Calculated properties

Task: estimate the ωB97X-D3(BJ) result for the protonolysis reaction AlCl₃ + CH₃C(O)OH → Al(CH₃C(O)O)Cl₂ + HCl in the gas phase.
Answer: entropy of the singlet transition state relative to the separated reactants at 298 K and 1 bar -158.9 J/(mol K) and ZPVE term in the enthalpy barrier for the singlet channel with respect to infinitely separated reactants -6.5 kJ mol⁻¹

Q: What does PBE0-D3(BJ)//ωB97X-D3(BJ) give for the product complex of the gas-phase ligand exchange Zr(CH3)2F2 + Al(CH3)3 → Zr(CH3)3F + Al(CH3)2F (singlet) (remark: not checked against measurements)?
A: The ΔH(298 K) relative to separated reactants is -97.9 kJ mol⁻¹.

Q: What does r²SCAN give for He trapped at a vacancy of Si in VSi2 (space group P6222) (He next to 7 Si and 5 V)?
A: The q_Bader(He) is -0.12 e and the He Bader volume is 5.0 Å³.

Task: estimate the HISS result for Hf on Al's site near the interface of amorphous HfO2 on amorphous Al2O3 (1.1 Å into the amorphous Al2O3 from interface 1, at a site bonded to 5 O) (remark: one site in one model; shallow levels aren't counted).
Answer: equilibrium charge state for EF = E_VBM of a-HfO₂ 1 e and q at EF = E_CBM of amorphous HfO₂ -1 e

Task: estimate the r2SCAN molecular dynamics result for the recoil ejection of SiHCl from the surface of H-terminated Si(100)-(2×1) (one H per dimer atom) after addition of 2.5 HCl per nm² (SiHCl group with 2 Si–Si bonds to the solid and its Si at 3.12 Å below the outermost atom, launched as a whole with 7.115 eV along the outward normal, 1.18 nm² surface cell, T = 0 K, single trajectory).
Answer: maximum slab-atom displacement d_max as the SiHCl clears the surface 0.64 Å

Task: estimate the r2SCAN on r2SCAN+rVV10 geometries result for the reaction Si-O + CH3OH → Si-OCH3 + H-O of one molecule with one Si-O bond in vitreous La₂Si₂O₇ (one site chosen for a low-lying TS, bond length 1.62 Å, attacked Si neighbors: 4 O, leaving O neighbors: 1 Si + 2 La, angles to the bond: 85°, 125°) (remark: not checked against measurements; a learned potential made the glass; other bonds change too; the search is unsure in glasses with a metal).
Answer: pre-reaction complex (PRC) formation energy from the free gas molecule and the empty glass host -0.60 eV

Q: What does a mean-field microkinetic model on optB88-vdW//rev-vdW-DF2 (worse than guessing on published processes) give for thermal ALD of MoSi2 on Mo/Si-terminated tetragonal MoSi2(110) from Mo(N(CH3)2)4, then SiHCl3, then H2 (doses: 10 Pa for 2 s then 100 Pa for 10 s then 100 Pa for 10 s, with 5 s purges) (remark: this model missed its lab check; growth from the precursor alone may be false; the model has no sink for the precursor's carbon, so any that stays limits growth; some by-products' volatility is assumed; self-limited growth, with solid SiC favoured; the precursor alone deposits more if its residues can form a compound; growth that counts as self-limited may still rise with the dose)?
A: The net GPC (Mo, 300 °C) is 13 atoms/nm² and the net GPC (Si, 300 °C) is 27 atoms/nm².

Q: What does LAK with a full core hole on r2SCAN geometries give for an O atom (neighbours In at 2.11 Å (which has 6 O), In at 2.13 Å (6 O), In at 2.20 Å (5 O), In at 2.35 Å (6 O); 2.3 Å from the defect) at an O vacancy (charge +2; the missing O was bonded to 4 In; nearest metals In at 2.1 Å, In at 2.3 Å, In at 2.6 Å, In at 2.7 Å and In at 3.3 Å) in amorphous-phase In₂O₃ (spectrum broadened by 1 eV, photon energies calibrated using the experimental ZnO peak) (remark: such values missed their lab check; a learned potential made the glass)?
A: The photon energy at which the O K-edge absorption cross section first reaches 0.25 Mb is 531.39 eV, the O K-edge absorption centroid position in the 528–548 eV window is 538.40 eV, the 1st peak energy in O K-XANES (of 4 peaks) is 533.7 eV, the O K-edge photoabsorption peak location (no. 2 of 4) is 538.0 eV, the O K-edge absorption peak energy (3rd of 4 peaks) is 540.1 eV and the photon energy of the 4th of 4 absorption maxima at the oxygen K edge is 543.5 eV.

Task: estimate the HSE06 on r2SCAN geometries result for an O atom (bonded to 1 In and 2 Ga; 2.84 Å from the defect) at an O vacancy holding two H (charge 0; as two H on metals; the missing O was bonded to 1 In and 2 Ga; nearest metals Ga at 2.0 Å, In at 2.0 Å, Ga at 2.4 Å, Ga at 3.0 Å and Ga at 3.2 Å) in amorphous indium gallium oxide with an atomic In:Ga ratio of 1:5 (remark: such values missed their lab check; a learned potential made the glass; the sign means little, as η is near 1).
Answer: ¹⁷O quadrupolar coupling constant C_Q 4.41 MHz

Q: What does r2SCAN on HSE06 geometries give for a substitutional Ag impurity at the Hf site in monoclinic HfO₂ (space group P2₁/c) (charge 0, spin 1/2, about C1 symmetry, nucleus: O with 3 Hf at 2.06 to 2.16 Å and 1 O at 2.36 Å, 2.36 Å from the atom with the most spin) (remark: in a test radical the isotropic part was over 25% off the all-electron value)?
A: The Fermi contact hyperfine coupling a_iso of ¹⁷O is -43.4 MHz and the anisotropic ¹⁷O hyperfine coupling constant b (A∥ = a + 2b) is -33.5 MHz.

Task: estimate the PBEsol on r2SCAN geometries result for Zr solute in W (space group Pm-3n) (remark: the same calculation in r2SCAN missed its lab check on differences between solutes).
Answer: equilibrium vacancy-mechanism diffusion activation energy Q, measured from its lowest-energy site 6.68 eV

Q: What does RPBE//rev-vdW-DF2 give for SiH₃ adsorbed on the CH₃-precovered Si-terminated TaSi₂(10-12) surface (7.9 CH₃/nm²) (slab cell with a surface area of 1.53 nm²) (remark: the same calculation in rev-vdW-DF2 missed its lab check on clean surfaces; the surface itself rearranges; the layer has a lower arrangement that the search missed)?
A: The formation energy relative to SiH₄(g) and H₂(g) is 0.31 eV and the change in adsorption energy relative to the clean surface (positive = weaker binding) is 0.68 eV.

Task: estimate the BEEF-vdW on rev-vdW-DF2 geometries result for an ordered monolayer of the silanetriol C4H12O3Si (O-H* + R-Si(OH)3 → O-Si(OH)2R* + H2O, R = butyl) on 4H-SiC(0001), with one OH on each top Si atom (4.07 molecules per nm², 1 per cell) (remark: not checked against measurements; on the hexagonally stacked one of this polytype's two terraces; the silanes aren't cross-linked).
Answer: energy change per molecule on reaction of the gas with the uncoated surface (negative if energy is released) -0.17 eV

Q: What does PBEsol on rescaled r2SCAN geometries (VASP) give for Sc replacing Au at the coherent twin interface with (111) twin plane in Au (space group Fm-3m) (remark: not checked against measurements)?
A: The E_seg at the site nearest the fault plane, negative for binding is 0.029 eV and the segregation energy at the lowest-energy site near the fault (negative = bound) is -0.007 eV.

Task: estimate the r²SCAN result for an interstitial Fe atom in c-BN (defect charge -1, spin magnetic moment 1 μB).
Answer: interatomic distance r(Fe–N) to the 2nd through 3rd closest N atoms 1.87 Å, bond-stretching force constant between iron and each of its 2nd to 3rd closest nitrogen atoms 17.3 eV/Å², interatomic distance r(Fe–N) to the 4th closest N atom 1.95 Å and bond-stretching force constant k between Fe and its 4th closest N atom 13.3 eV/Å²

Q: What does r2SCAN+rVV10 give for a freestanding (111) film of cubic-phase CeO₂ (fluorite, space group Fm-3m) with a thickness of 6 cation layers (1x2 cell, bare film, Zr-doped at 1 Ce sites, cell area 102 Å², dopants in the 2nd cation layer) (remark: not checked against measurements)?
A: The solution energy (taking up monoclinic ZrO2 and giving off fluorite CeO2) is 0.552 eV per Zr and the E_vac offset change vs. undoped film (dopant-side face − far face) is 0.00 eV.